First-principles data

Within DFT (LDA), CdAsS2Br (C2/m) is found to have a ΔHf of -0.6 eV per atom.
GaSbSSe2 (#156) was studied in HSE06+D3(BJ), where its ΔHf equals -0.4 eV per atom.
Al6BAs7 (#160) was studied in PET-OMat-S (machine-learned potential), where its ΔHf equals -0.3 eV per atom.
Within PET-OMAD-S (machine-learned potential), intermetallic SrCu2Al3 (#191) is found to have a ΔHf of -0.3 eV per atom.
Ti4MgC2P (#187) was studied in BLYP, where its ΔHf equals -0.8 eV per atom.
Ta4Al2CN (#164) was studied in DFT (r2SCAN), where its ΔHf equals -0.7 eV per atom.
TiSnTe4 (titanium tin telluride) (#156) was studied in HSE06+D3(BJ), where its ΔHf equals -0.4 eV per atom.
Sc3GeSe2 (Immm) was studied in PET-OMAD-S (machine-learned potential), where its ΔHf equals -1.5 eV per atom.
intermetallic Sc2RuSn (#123) was studied in optPBE-vdW, where its ΔHf equals -0.6 eV per atom.
W2RhC (P63/mmc) was studied in DFT (PBEsol), where its ΔHf equals 0.0 eV per atom.
Within optB88-vdW, NbWSeTe3 (#156) (remark: doubtful: it includes the strain energy of another functional's geometry) is found to have a ΔHf of -0.3 eV per atom.
Within DFT (PBEsol), Ag2SiTe3 (Cmc21) is found to have a ΔHf of 0.0 eV per atom.